* Cu4ZnFeGe2S8 in Amm2: r2SCAN and HSE06 maximum longitudinal piezoelectric stress coefficient 0.04 C m⁻², effective d_33 along the optimum direction 0.4 pC/N, maximum piezoelectric strain constant in shear 0.9 pC/N, absolute value of the hydrostatic piezoelectric charge coefficient 0.0 pC/N, max. longitudinal piezo voltage constant g 4.7 mV m/N, maximum k_t² 0.0 %
* tetragonal zinc orthotitanate: r2SCAN maximum longitudinal piezoelectric stress coefficient 0.00 C m⁻², effective d_33 along the optimum direction 0.0 pC/N, maximum piezoelectric strain constant in shear 0.3 pC/N, absolute value of the hydrostatic piezoelectric charge coefficient 0.0 pC/N, max. longitudinal piezo voltage constant g 0.0 mV m/N, maximum k_t² 0.0 %
* Se5Te in C2, #5: r2SCAN+rVV10 and r2SCAN maximum longitudinal piezoelectric stress coefficient 0.99 C m⁻², effective d_33 along the optimum direction 80.1 pC/N, maximum piezoelectric strain constant in shear 140 pC/N, absolute value of the hydrostatic piezoelectric charge coefficient 12.0 pC/N, max. longitudinal piezo voltage constant g 347 mV m/N, maximum k_t² 23.6 %
* BaCoCuO5Y in P4mm, #99: r2SCAN+U and HSE06 maximum longitudinal piezoelectric stress coefficient 2.01 C m⁻², effective d_33 along the optimum direction 18.0 pC/N, maximum piezoelectric strain constant in shear 14.9 pC/N, absolute value of the hydrostatic piezoelectric charge coefficient 13.8 pC/N, max. longitudinal piezo voltage constant g 88.6 mV m/N, maximum k_t² 15.8 %
* Ag2SnSiTe4 in Fmm2: r2SCAN+rVV10 and r2SCAN maximum longitudinal piezoelectric stress coefficient 0.28 C m⁻², effective d_33 along the optimum direction 10.1 pC/N, maximum piezoelectric strain constant in shear 25.7 pC/N, absolute value of the hydrostatic piezoelectric charge coefficient 1.6 pC/N, highest e_31,f under substrate clamping 0.29 C m⁻², highest piezoelectric harvester figure of merit 0.76 GPa
* Co3MnS4 in P-43m, #215: r2SCAN+U and HSE06 maximum longitudinal piezoelectric stress coefficient 0.27 C m⁻², effective d_33 along the optimum direction 5.9 pC/N, maximum piezoelectric strain constant in shear 10.3 pC/N, absolute value of the hydrostatic piezoelectric charge coefficient 0.0 pC/N, max. longitudinal piezo voltage constant g 83.7 mV m/N, maximum k_t² 1.5 %
* MgO8Ti4 in P1, #1: r2SCAN+U and HSE06 maximum longitudinal piezoelectric stress coefficient 1.22 C m⁻², effective d_33 along the optimum direction 34.4 pC/N, maximum piezoelectric strain constant in shear 56.8 pC/N, absolute value of the hydrostatic piezoelectric charge coefficient 1.6 pC/N, max. longitudinal piezo voltage constant g 156 mV m/N, maximum k_t² 4.1 %
* Fe-langasite Fe3NbO14Si2Sr3: r2SCAN+U and HSE06 maximum longitudinal piezoelectric stress coefficient 0.43 C m⁻², effective d_33 along the optimum direction 7.8 pC/N, maximum piezoelectric strain constant in shear 15.8 pC/N, absolute value of the hydrostatic piezoelectric charge coefficient 0.0 pC/N, max. longitudinal piezo voltage constant g 64.8 mV m/N, maximum k_t² 1.2 %
* calcium pyroniobate in Cmc21, #36: r2SCAN maximum longitudinal piezoelectric stress coefficient 2.19 C m⁻², absolute value of the hydrostatic piezoelectric charge coefficient 3.6 pC/N, max. longitudinal piezo voltage constant g 76.4 mV m/N, maximum k_t² 8.4 %, highest e_31,f under substrate clamping 3.91 C m⁻²
* Bi2La4O9 in P1, #1: r2SCAN maximum longitudinal piezoelectric stress coefficient 1.47 C m⁻², effective d_33 along the optimum direction 36.3 pC/N, maximum piezoelectric strain constant in shear 63.6 pC/N, absolute value of the hydrostatic piezoelectric charge coefficient 16.6 pC/N, max. longitudinal piezo voltage constant g 182 mV m/N, maximum k_t² 15.5 %
* CuEr3GeS7 in P63, #173: r2SCAN maximum longitudinal piezoelectric stress coefficient 1.57 C m⁻², effective d_33 along the optimum direction 52.4 pC/N, maximum piezoelectric strain constant in shear 55.4 pC/N, absolute value of the hydrostatic piezoelectric charge coefficient 17.0 pC/N, max. longitudinal piezo voltage constant g 235 mV m/N, maximum k_t² 21.8 %
* lacunar spinel GeS8V4: r2SCAN+U and PBEsol+U maximum longitudinal piezoelectric stress coefficient 0.20 C m⁻², effective d_33 along the optimum direction 2.2 pC/N, maximum piezoelectric strain constant in shear 4.4 pC/N, absolute value of the hydrostatic piezoelectric charge coefficient 0.1 pC/N, max. longitudinal piezo voltage constant g 17.8 mV m/N, maximum k_t² 0.3 %